Simulation summary

## bare (110)-oriented NiAl surface, ordered monolayer of the sulfonic acid C6H6O3S (R-SO3H → RSO3* + ½ H2, R = phenyl), molecules packed at 3.46 per nm², 2 to a cell
rev-vdW-DF2 results
mean number of bonds to the surface: 2 per molecule
mean bond length from the molecule's O to the surface's Al: 1.92 Å

## bare Ru(0001), ordered monolayer of C6H6O (R-OH → RO* + ½ H2, R = phenyl), 3.17 molecules per nm², 1 per cell
rev-vdW-DF2 results
remark: a ring has leant over, and binds through its carbons
mean number of bonds to the surface: 6 per molecule
bond length from the molecule's O to the surface's Ru: 2.10 Å
mean bond length from the molecule's C to the surface's Ru: 2.46 Å

## bare α-Al2O3(0001), ordered monolayer of the carboxylic acid C12H24O2 (R-COOH → RCOO* + H*, R = undecyl, H* on a surface anion), 2.56 molecules per nm², 1 per cell
rev-vdW-DF2 results
mean number of bonds to the surface: 2 per molecule
mean bond length from the molecule's O to the surface's Al: 1.88 Å

## bare Al(111) surface, ordered monolayer of the phosphonic acid C12H11O3P (R-PO(OH)2 → RPO3H* + ½ H2, R = biphenyl-4-yl), molecules packed at 4.84 per nm², 2 to a cell
rev-vdW-DF2 results
mean number of bonds to the surface: 2 per molecule
mean bond length from the molecule's O to the surface's Al: 1.97 Å